{"formula": "zinc-blende InP", "sg": "F-43m", "case": "Bi on In's site, in its lowest form at each charge", "xc": "HSE06 hybrid DFT", "formation enthalpy change ΔHf of the defect (q = +1, EF = E_VBM) at -1.5% hydrostatic volumetric strain [meV]": 86, "formation enthalpy change ΔHf of the defect (q = +1, EF = E_VBM) at +1.5% hydrostatic volumetric strain [meV]": -82, "formation enthalpy change of the defect in charge state +1 with -2% equibiaxial strain in the (001) plane, Fermi energy at the valence-band edge [meV]": 173, "formation enthalpy change of the defect in charge state +1 with +2% equibiaxial strain in the (001) plane, Fermi energy at the valence-band edge [meV]": 18, "change in defect formation energy at -1% strain under uniaxial stress along [110], charge state +1, Fermi level at the VBM [meV]": 75, "change in defect formation energy at +1% strain under uniaxial stress along [110], charge state +1, Fermi level at the VBM [meV]": 4}
{"formula": "wurtzite GaN", "sg": "P63mc", "case": "B on Ga's site next to Zn on Ga's site, in its lowest form at each charge", "xc": "HSE06 hybrid DFT", "remark": "not checked against measurements", "formation energy change ΔE_form of the defect in charge state 0 for a -1.5% hydrostatic change in cell volume [meV]": -95, "formation energy change ΔE_form of the defect in charge state 0 for a +1.5% hydrostatic change in cell volume [meV]": 83, "formation enthalpy change of the defect in charge state 0 with -2% equibiaxial strain in the (001) plane [meV]": -139, "formation enthalpy change of the defect in charge state 0 with +2% equibiaxial strain in the (001) plane [meV]": 23, "ΔE_form (-1% strain, uniaxial stress ∥ [100], q = 0, most stable orientation) [meV]": -55, "ΔE_form (+1% strain, uniaxial stress ∥ [100], q = 0, most stable orientation) [meV]": -16}
{"formula": "beta-Ga2O3", "sg": "C2/m", "case": "Be on Ga's site next to a vacancy of O, in its lowest form at each charge", "xc": "HSE06 hybrid DFT", "remark": "not checked against measurements", "formation enthalpy change ΔHf of the defect (q = -1, EF = E_VBM) at -1.5% hydrostatic volumetric strain [meV]": -47, "formation enthalpy change ΔHf of the defect (q = -1, EF = E_VBM) at +1.5% hydrostatic volumetric strain [meV]": 32, "formation enthalpy change of the defect in charge state -1 with -2% equibiaxial strain in the (001) plane, Fermi energy at the valence-band edge [meV]": -184, "formation enthalpy change of the defect in charge state -1 with +2% equibiaxial strain in the (001) plane, Fermi energy at the valence-band edge [meV]": 35, "change in defect formation energy at -1% strain under uniaxial stress along [100], charge state -1, Fermi level at the VBM [meV]": 72, "change in defect formation energy at +1% strain under uniaxial stress along [100], charge state -1, Fermi level at the VBM [meV]": -76}
{"formula": "monoclinic HfO₂", "sg": "P2₁/c, monoclinic", "case": "Fᵢ–Sr_Hf center, lowest-energy structure taken separately for each charge", "xc": "HSE06 hybrid DFT", "remark": "not checked against measurements", "formation enthalpy change ΔHf of the defect (q = -3, EF = E_VBM) at -1.5% hydrostatic volumetric strain [meV]": 364, "formation enthalpy change ΔHf of the defect (q = -3, EF = E_VBM) at +1.5% hydrostatic volumetric strain [meV]": -308, "formation enthalpy change of the defect in charge state -3 with +2% equibiaxial strain in the (001) plane, Fermi energy at the valence-band edge [meV]": -558, "change in defect formation energy at -1% strain under uniaxial stress along [100], charge state -3, Fermi level at the VBM [meV]": 163, "change in defect formation energy at +1% strain under uniaxial stress along [100], charge state -3, Fermi level at the VBM [meV]": -161}
{"formula": "ZrSiO₄", "sg": "I4₁/amd, tetragonal", "case": "V_O–F_O center, lowest-energy structure taken separately for each charge", "xc": "HSE06 hybrid DFT", "remark": "not checked against measurements", "formation enthalpy change ΔHf of the defect (q = +3, EF = E_VBM) at -1.5% hydrostatic volumetric strain [meV]": 108, "formation enthalpy change ΔHf of the defect (q = +3, EF = E_VBM) at +1.5% hydrostatic volumetric strain [meV]": -119, "formation enthalpy change of the defect in charge state +3 with -2% equibiaxial strain in the (001) plane, Fermi energy at the valence-band edge [meV]": 165, "formation enthalpy change of the defect in charge state +3 with +2% equibiaxial strain in the (001) plane, Fermi energy at the valence-band edge [meV]": -184, "formation energy at -1% strain under [100] uniaxial stress relative to the unstrained crystal, charge state +3, energetically most favourable orientation, Fermi level at the valence band maximum [meV]": 2, "formation energy at +1% strain under [100] uniaxial stress relative to the unstrained crystal, charge state +3, energetically most favourable orientation, Fermi level at the valence band maximum [meV]": -91}
{"formula": "quartz (SiO₂)", "sg": "P3₂21, trigonal", "case": "V_Si–As_Si center, lowest-energy structure taken separately for each charge", "xc": "HSE06 hybrid DFT", "remark": "depends on the cell's size; the supercell may bias an open shell's anisotropy; not checked against measurements", "formation enthalpy change ΔHf of the defect (q = +1, EF = E_VBM) at -1.5% hydrostatic volumetric strain [meV]": -80, "formation enthalpy change ΔHf of the defect (q = +1, EF = E_VBM) at +1.5% hydrostatic volumetric strain [meV]": 121, "formation enthalpy change of the defect in charge state +1 with -2% equibiaxial strain in the (001) plane, Fermi energy at the valence-band edge [meV]": 42, "formation enthalpy change of the defect in charge state +1 with +2% equibiaxial strain in the (001) plane, Fermi energy at the valence-band edge [meV]": 174, "formation energy at -1% strain under [100] uniaxial stress relative to the unstrained crystal, charge state +1, energetically most favourable orientation, Fermi level at the valence band maximum [meV]": -60, "formation energy at +1% strain under [100] uniaxial stress relative to the unstrained crystal, charge state +1, energetically most favourable orientation, Fermi level at the valence band maximum [meV]": -32}
{"formula": "hexagonal La2O3", "sg": "P-3m1", "case": "Hf on La's site next to interstitial H, in its lowest form at each charge", "xc": "HSE06 hybrid DFT", "remark": "not checked against measurements", "formation energy change ΔE_form of the defect in charge state 0 for a -1.5% hydrostatic change in cell volume [meV]": 15, "formation energy change ΔE_form of the defect in charge state 0 for a +1.5% hydrostatic change in cell volume [meV]": -37, "formation enthalpy change of the defect in charge state 0 with -2% equibiaxial strain in the (001) plane [meV]": -218, "formation enthalpy change of the defect in charge state 0 with +2% equibiaxial strain in the (001) plane [meV]": 113, "ΔE_form (-1% strain, uniaxial stress ∥ [100], q = 0, most stable orientation) [meV]": -39, "ΔE_form (+1% strain, uniaxial stress ∥ [100], q = 0, most stable orientation) [meV]": -22}
{"formula": "ordered Hf₀.₅Zr₀.₅O₂", "sg": "Pc, monoclinic", "case": "Mg_Hf–La_Hf center, ordered alloy, lowest-energy configuration for each charge state", "xc": "HSE06 hybrid DFT", "remark": "the pair may not be bound; not checked against measurements", "formation enthalpy change ΔHf of the defect (q = -3, EF = E_VBM) at -1.5% hydrostatic volumetric strain [meV]": 337, "formation enthalpy change ΔHf of the defect (q = -3, EF = E_VBM) at +1.5% hydrostatic volumetric strain [meV]": -325, "formation enthalpy change of the defect in charge state -3 with -2% equibiaxial strain in the (001) plane, Fermi energy at the valence-band edge [meV]": 488, "formation enthalpy change of the defect in charge state -3 with +2% equibiaxial strain in the (001) plane, Fermi energy at the valence-band edge [meV]": -509, "change in defect formation energy at -1% strain under uniaxial stress along [100], charge state -3, Fermi level at the VBM [meV]": 1, "change in defect formation energy at +1% strain under uniaxial stress along [100], charge state -3, Fermi level at the VBM [meV]": -9}
{"formula": "MgO", "sg": "Fm-3m", "case": "N on O's site next to Ti on Mg's site, in its lowest form at each charge", "xc": "HSE06 hybrid DFT", "remark": "the supercell may bias an open shell's anisotropy; not checked against measurements", "formation energy change ΔE_form of the defect in charge state 0 for a -1.5% hydrostatic change in cell volume [meV]": 64, "formation energy change ΔE_form of the defect in charge state 0 for a +1.5% hydrostatic change in cell volume [meV]": -60, "strain-induced change in formation energy of the defect in charge state 0, most favourable orientation, (001) biaxial strain of -2% [meV]": 110, "strain-induced change in formation energy of the defect in charge state 0, most favourable orientation, (001) biaxial strain of +2% [meV]": -137, "ΔE_form (-1% strain, uniaxial stress ∥ [110], q = 0, most stable orientation) [meV]": 23, "ΔE_form (+1% strain, uniaxial stress ∥ [110], q = 0, most stable orientation) [meV]": -36}
{"formula": "GaAs", "case": "Liᵢ–Cu_Ga center, lowest-energy structure taken separately for each charge", "xc": "HSE06 hybrid DFT", "formation enthalpy change ΔHf of the defect (q = -1, EF = E_VBM) at -1.5% hydrostatic volumetric strain [meV]": 10, "formation enthalpy change ΔHf of the defect (q = -1, EF = E_VBM) at +1.5% hydrostatic volumetric strain [meV]": -12, "formation energy shift for q = -1 at EF = EV under -2% in-plane biaxial strain on (001), energetically preferred orientation [meV]": -72, "formation energy shift for q = -1 at EF = EV under +2% in-plane biaxial strain on (001), energetically preferred orientation [meV]": -162, "formation energy at -1% strain under [110] uniaxial stress relative to the unstrained crystal, charge state -1, energetically most favourable orientation, Fermi level at the valence band maximum [meV]": -57, "formation energy at +1% strain under [110] uniaxial stress relative to the unstrained crystal, charge state -1, energetically most favourable orientation, Fermi level at the valence band maximum [meV]": -39}
{"formula": "cubic diamond (C)", "case": "S_C–S_C center, lowest-energy structure taken separately for each charge", "xc": "HSE06 hybrid DFT", "formation enthalpy change ΔHf of the defect (q = +2, EF = E_VBM) at -1.5% hydrostatic volumetric strain [meV]": 771, "formation enthalpy change ΔHf of the defect (q = +2, EF = E_VBM) at +1.5% hydrostatic volumetric strain [meV]": -753, "formation energy shift for q = +2 at EF = EV under -2% in-plane biaxial strain on (001), energetically preferred orientation [meV]": 2077, "formation energy shift for q = +2 at EF = EV under +2% in-plane biaxial strain on (001), energetically preferred orientation [meV]": -1283, "formation energy at -1% strain under [110] uniaxial stress relative to the unstrained crystal, charge state +2, energetically most favourable orientation, Fermi level at the valence band maximum [meV]": 513, "formation energy at +1% strain under [110] uniaxial stress relative to the unstrained crystal, charge state +2, energetically most favourable orientation, Fermi level at the valence band maximum [meV]": -362}
{"formula": "4H-SiC", "case": "Si-site vanadium adjacent to Si-site Al, lowest-energy structure taken separately for each charge", "xc": "HSE06 hybrid DFT", "remark": "not checked against measurements", "formation enthalpy change ΔHf of the defect (q = -1, EF = E_VBM) at -1.5% hydrostatic volumetric strain [meV]": 164, "formation enthalpy change ΔHf of the defect (q = -1, EF = E_VBM) at +1.5% hydrostatic volumetric strain [meV]": -161, "formation enthalpy change of the defect in charge state -1 with -2% equibiaxial strain in the (001) plane, Fermi energy at the valence-band edge [meV]": 370, "formation enthalpy change of the defect in charge state -1 with +2% equibiaxial strain in the (001) plane, Fermi energy at the valence-band edge [meV]": -566, "formation energy at -1% strain under [100] uniaxial stress relative to the unstrained crystal, charge state -1, energetically most favourable orientation, Fermi level at the valence band maximum [meV]": 10, "formation energy at +1% strain under [100] uniaxial stress relative to the unstrained crystal, charge state -1, energetically most favourable orientation, Fermi level at the valence band maximum [meV]": -137}